Simulation summary

rev-vdW-DF2 run on clean c-TaN(100) substrate, distorted, after BH3 adsorption, intact molecule, surface coverage 0.65 nm^-2 (remark: the thin slab distorts; the surface is metastable, as it has a lower form) finished: shortest bond from adsorbate B to surface N = 1.51 Å
optB88-vdW//rev-vdW-DF2 run on reaction Zn(C2H5)2* → Zn(C2H5)* + C2H5* on Ir(111) precovered with 2.5 Me-amd per nm², 1.61 nm² cell, Me-amd: N,N'-dimethylacetamidinate (remark: the same calculation in rev-vdW-DF2 missed its lab check on clean surfaces' barriers; the saddle is mainly another motion than the bond's breaking; the clean surface's cell may differ in width) finished: transition-state destabilization relative to the clean surface, both energies referenced to the gas (positive = less stable) = 0.57 eV
PBEsol on rescaled r2SCAN geometries run on orthorhombic rhodium silicide [#62], free-standing (010) slab, 0.31 nm thick,, 2-monolayer film, J ∥ [100], 300 K (remark: not checked against measurements; very sensitive to the Fermi level) finished: conductivity relative to bulk at the same constant relaxation time = 6.50
RPBE ΔSCF on r2SCAN+rVV10 geometries run on bare Rh(111), N atom (in C4H10NSi; bonded to 2 C and Si) of reacted SiH3(NEt2) (split into C4H10NSi (on Rh) and 3 × H (on Rh)), coverage 1.01 per nm² (remark: not checked against measurements; other products may be lower) finished: core-level N 1s binding-energy shift (relative to N bonded to 2 C and Si in gaseous SiH3(NEt2), after adding the adsorbate-free surface's work function) = -0.84 eV
PBE0-D3(BJ)/SMD//B3LYP-D4 run on breaking of the In-P bond in a cluster model of InP, In(OH)2(H2O)-PH2, on reaction with HBr in the aqueous phase, 3 more waters included explicitly, 1 mol dm⁻³ etchant with its components already associated, metal first takes up the new ligand (remark: this method missed its lab check; the metal has fewer neighbors than in many solids, so may react far more easily than its film; the metal may hold too few waters; ωB97M-V's barriers on metals are below measured ones) finished: largest free energy barrier at 25 °C measured from the reactants or any preceding minimum = 76.6 kJ mol⁻¹, decadic logarithm of the Eyring–Polanyi rate per bond in s⁻¹ at 25 °C with the pre-formed etchant complex at 1 mol dm⁻³ = -0.6
RPBE ΔSCF on r2SCAN+rVV10 geometries run on bare Co(0001), surface Co atom (bonded to H and 9 Co; level with the adsorbate-free surface's top heavy atom; one of 4 alike) beside the adsorbed product of the step SiH3* → SiH2* + H* (earlier: SiH4 dissociates at its bond to H), coverage 1.19 per nm² (remark: its lab check passed, but had no case like this; its calibration, in a metal, may not carry over; the product may have lower forms; about the mean of a spin-split line) finished: Co 2p3/2 core-level binding energy (CLBE, Fermi-level reference, aligned to one measured peak) = 778.16 eV
r2SCAN+rVV10 run on clean monoclinic HfO2(001) surface, etch step Cl2(g) → Cl (on 1 Hf and 1 O) + Cl (on 2 Hf), with the surface's Hf-O formed, and Hf-O parted (Cl2 breaking its Cl-Cl bond), 1.06 nm² surface cell (remark: not checked against measurements; a barrierless path may exist; a higher saddle may lie on the way; the saddle covers only a later part of the step; the saddle covers only part of the step; the saddle may be that of another motion; the surface is metastable, as it has a lower form) finished: backward reaction barrier = 0.47 eV
r2SCAN with a full core hole run on amorphous 3:1:1 indium-gallium-zinc oxide, O atom (neighbours Ga at 1.82 Å (which has 5 O), Zn at 1.95 Å (5 O), In at 2.21 Å (6 O)), defect-free, melt-quenched sample 7, broadened by 1 eV, energy scale aligned to the experimental peak of ZnO (remark: such values missed their lab check; a learned potential made the glass) finished: rising-edge energy at 0.25 Mb in the O K-edge absorption spectrum = 532.01 eV, E_centroid (O K-edge XAS, 528–548 eV) = 538.76 eV, energy position of peak 1 of 3 in the O K-edge X-ray absorption near-edge structure = 534.6 eV, absorption peak position E_peak at the O K edge (peak 2 of 3) = 538.0 eV, O K-edge absorption peak energy (3rd of 3 peaks) = 542.4 eV
r2SCAN+rVV10 run on unsupported (101) nanosheet comprising 5 cationic layers of t-Hf0.5Zr0.5O2 (P42/nmc), indexed using lattice parameters 3.6, 3.6 and 5.2 Å, alternating planes of hafnium and zirconium, uptake of 2 H2O per 45 Å² cell on each face (remark: not checked against measurements; it may have no barrier to the lower form; sensitive to the arrangement of H; only metastable) finished: average bond length of 3-fold cation-coordinated OH at the termination with the higher vacuum level = 2.33 Å, ⟨q_Bader⟩ for OH coordinated by 3 cations on the higher-E_vac surface = -0.69 e
rev-vdW-DF2 run on SiH(NMe2)3 adsorbed on bare Al(111), coverage 0.91 per nm², intact (remark: the same calculation in r2SCAN+rVV10 missed its lab check) finished: E_ads (negative for stable adsorption) = -0.71 eV
RPBE on rescaled r2SCAN geometries run on trigonal Al3Cu2 [#164], free-standing (11-20) slab, 0.61 nm thick,, 3-monolayer film, J ∥ [1-100], 300 K (remark: not checked against measurements) finished: Sharvin conductance per unit width with EF shifted by -0.2 eV = 6.26 G₀/nm, Sharvin conductance per unit width with EF shifted by -0.1 eV = 6.01 G₀/nm, Sharvin conductance per unit width with EF shifted by +0.1 eV = 5.71 G₀/nm, Sharvin conductance per unit width with EF shifted by +0.2 eV = 6.19 G₀/nm
rev-vdW-DF2 with HSE06 band edges run on luzonite AlAs4Ga3 [#215], Pd_Al, ordered structure, atoms exchanged with the bulk elements (remark: not checked against measurements) finished: formation energy for EF in the middle of the band gap = 2.23 eV, stable charge state q at midgap EF = 0.00 e
HSE06 ΔSCF run on HfO2/SiO2 on Si0.75Ge0.25(001) strained to Si, O atom (bonded to 2 Si at 1.62 Å with an angle of 147°; 3.4 Å from the defect's centre; 2.5 Å into the amorphous SiO2 from the Si0.75Ge0.25/SiO2 interface at the channel's upper face) at a Si dangling bond (backed by one Ge, one O and one Si) with added CH3 (charge 0; 0.2 Å into the amorphous SiO2 from the Si0.75Ge0.25/SiO2 interface at the channel's upper face) in a stack (remark: atoms' shifts narrowly missed their lab check; one small model of the interface; the alloy is an ordered stand-in) finished: O 1s binding energy shift with respect to the same atom without the defect = 0.00 eV
HISS run on quartz (silica) [#154], Zr_Si-Al_Si pair, net magnetization 1 μB (q = 0), 0 μB (q = -1) (remark: the pair isn't bound at some charges; such values missed their lab check) finished: full width at half maximum of the emission band at 0 K for electron capture at charge 0 = 0.68 eV, emission linewidth at 0 K for hole capture by the -1 charge state = 0.58 eV
r2SCAN+rVV10 run on monolayer MoS2, after adsorbing 2.9 H per nm², 1.40 nm² cell (remark: a rebuilt layer, which a real surface needn't reach) finished: avg. Bader partial charge prior to modification, surface Mo binding 2 added H = 1.33 e, q_Mo from Bader analysis, averaged over surface Mo with 2 bonded added H, after modification = 1.34 e, mean Mo–S back-bond length before modification, for back bonds that stay intact, surface Mo bonded to 2 of the added H = 2.403 Å, mean bond distance from surface Mo carrying 2 added H to its back-bonded S neighbors, intact bonds, after modification = 2.401 Å
HSE06 on r2SCAN geometries run on indium zinc oxide (amorphous, 5 In per 1 Zn), In atom (with a share of the trapped electrons; neighbours O at 2.07, 2.15, 2.23 and 2.62 Å; H at 2.18 Å; nearest metal In at 2.97 Å; 1.72 Å from the defect) at an O vacancy holding one H (charge -1; as H on metal; the missing O was bonded to 4 In; nearest metals In at 1.7 Å, In at 2.4 Å, In at 2.4 Å, In at 2.8 Å and Zn at 3.4 Å) (remark: such values missed their lab check, which had only other elements; a learned potential made the glass; metals trap two of the electrons, and in HSE06 such forms are almost never as stable as charge +1) finished: ¹¹⁵In quadrupole coupling C_Q (eQV_zz/h) = -304 MHz, asymmetry parameter of the nuclear quadrupole interaction = 0.39